Simulation summary

Formula; Symmetry; Case; Functional; Remark; Result
ligand-exchange equilibrium [Ru(H2O)6]³⁺ + C6H5O3⁻ ⇄ [Ru(C6H5O3)(H2O)4]²⁺ + 2 H2O in aqueous medium; -; ligand, in any protonation state: maltolate; LC-ωPBE-D3(BJ)/SMD//B3LYP-D4 with no outer waters; "the same calculation in ωB97M-V/SMD missed its lab check; the method's mean absolute error on like measurements is 8.8 log units"; log10 of the binding constant at 25 °C 30.8
OH-terminated amorphous SiO2 (4.1 OH nm⁻²); -; "tricarbonyl(trimethylenemethane)ruthenium adsorbed on a full inhibitor layer of trimethoxy(phenyl)silane (bound by SiPh(OMe)3 + H* → SiC8H11O2* + CH4O; 2.1 per nm²), lateral cell area: 1.45 nm²"; HSE06-D3(BJ)//r2SCAN+rVV10; "not checked against measurements; one patch of a glass that a learned potential made; the slab has a lower form"; molecular adsorption energy (negative if bound) -0.69 eV
gas-phase SnCl4 + Al(C2H5)3 ligand-exchange product complex before dissociation into Sn(C2H5)Cl3 and Al(C2H5)2Cl; -; singlet state; ωB97X-D3(BJ); -; "entropy at 298 K and 1 bar relative to the separated reactants -170.3 J/(mol K); Cl-Al distance (additional bond between the two reactants) 2.40 Å; Cl-Al Mayer bond order (additional bond between the two reactants) 0.47; total Hirshfeld charge on the first reactant's atoms -0.07 e"
hexagonal GaN; -; Sr dopant on a Ga site, N↑ − N↓ equivalent to 1 μB at q = 0 and 0 μB at q = -1; HSE06; -; "transition level above valence band (0/-1) 0.76 eV; transition level below conduction band (0/-1) 2.46 eV"
AlNi; Pm-3m; unsupported (110) film with a thickness of 3.04 nm, made, 15 atomic planes, ordered array of 8.6 F adatoms per nm² on the upper surface, at 300 K, current flow in the [001] direction; RPBE on rescaled r2SCAN geometries; not checked against measurements; "ballistic conductance per width (Fermi level shifted by -0.2 eV) 31.8 G₀/nm; ballistic conductance per width (Fermi level shifted by -0.1 eV) 33.1 G₀/nm; ballistic conductance per width (Fermi level shifted by +0.1 eV) 32.6 G₀/nm; ballistic conductance per width (Fermi level shifted by +0.2 eV) 32.6 G₀/nm"
a-InGaZnO4 obtained at a quenching rate of 270 K ps⁻¹; -; "O atom (bonded to 2 Ga and 2 Zn; 3.20 Å from the defect) at an O vacancy holding one H (charge +1; as H on metal; the missing O was bonded to 1 Ga and 3 Zn; nearest metals Ga at 1.8 Å, Zn at 2.1 Å, Zn at 2.3 Å, Zn at 2.8 Å and Zn at 2.9 Å)"; LAK on r2SCAN geometries; "such values missed their lab check; a learned potential made the glass"; quadrupole coupling C_Q of ¹⁷O -2.40 MHz
gas-phase reaction [YCl3]2 → 2 YCl3; -; -; a collision-limit estimate on r2SCAN-D4//PBE0-D3(BJ); not checked against measurements; "log10 of an upper bound on the high-pressure rate constant in s⁻¹ (200 °C) -4.4; log10 of an upper bound on the high-pressure rate constant in s⁻¹ (300 °C) -0.4; log10 of an upper bound on the high-pressure rate constant in s⁻¹ (400 °C) 2.4"
C; Fd-3m; Be at a substitutional site, N↑ − N↓ equivalent to 1 μB at q = -1 and 0 μB at q = -2; HISS; this method missed its lab check; "transition level above valence band (-1/-2) 2.57 eV; transition level below conduction band (-1/-2) 3.45 eV"
h-BN-like ZnO constrained to flat layers with 50% cation-site Mg forming continuous columns along [0001]; -; Zn24Mg24O48 supercell, zero stress; HSE06 on r2SCAN+rVV10 geometries; this method missed its lab check; calculated band gap (counting any defect levels) 3.33 eV
the gas-phase reaction TiBr4 + NH3 → TiBr3(NH2) + HBr; -; -; ωB97M-V//PBE0-D3(BJ); "not checked against measurements; the barrier from the reactants' complex may be much higher"; "activation enthalpy at 298 K (one step, from separated reactants) 80.0 kJ/mol; Gibbs energy of activation at 298 K and 1 bar (one step, from separated reactants) 119 kJ/mol; Gibbs energy of activation at 500 K and 1 bar (one step, from separated reactants) 146 kJ/mol; Gibbs energy of activation at 700 K and 1 bar (one step, from separated reactants) 173 kJ/mol"
H-covered InN(0001)-2×2 with N adatoms; -; reaction H(g) + H* → H2(g) (abstraction by a radical) at a surface N adatom, 1.30 nm² cell; r2SCAN+rVV10; -; "zero-point correction to the activation barrier (from the adsorbed state) -0.03 eV; zero-point correction to the transition-state energy (relative to the separated reactants) -0.03 eV; zero-point correction to the adsorption energy before reaction 0.00 eV; zero-point correction to the reaction energy (from the separated reactants to the separated products) -0.03 eV"
Si; Fd-3m; under a constant hydrostatic pressure of 8 GPa, in tension along [100], other stresses relaxed, stress and strain counted from the hydrostatic state; r²SCAN; -; "volume change (at 15% tensile strain) 6.5 %; volume change (at 17.5% tensile strain) 7.7 %; volume change (at 20% tensile strain) 8.9 %"